Computed values

| Compound | Space group | Case | Functional | Remark | Electron work function [eV] |
|---|---|---|---|---|---|
| Al4Cu2Fe | I4/mmm | (101) face, d_slab = 3.8 Å | r²SCAN | - | 4.51 |
| CmPd3 | - | (111)-oriented slab, roughly 7 angstroms thick | HISS | not the ground state | 3.93 |
| In2Rh | Fm-3m | (110) face, d_slab = 11.1 Å | r²SCAN | - | 4.29 |
| Se2Te | - | Cl_Se defect in a sheet, site fraction 1/24 | PBEsol | doubtful | 4.57 |